DFT results

PBEsol ΔSCF on r2SCAN+rVV10 geometries run on H–Ge(100)(2×1) with one Ge–H bond per dimer atom, surface Ge atom (bonded to 3 Ge, and to Zr of the adsorbate; 0.2 Å above the adsorbate-free surface's top heavy atom) beside the adsorbed product of the step Ge-H* + Zr(NMe2)4 → Ge-Zr(NMe2)3* + HNMe2, adsorbate coverage of 0.78 per nm² (remark: its lab check passed, but had no case like this; a 3p hole stands in for the 3d one; the product may have lower forms) finished: Ge 3d5/2 core-level binding energy (CLBE, from the surface's pre-adsorption vacuum level, aligned to one measured peak) = 33.35 eV, Ge 3d5/2 binding energy shift relative to the substrate peak = -0.35 eV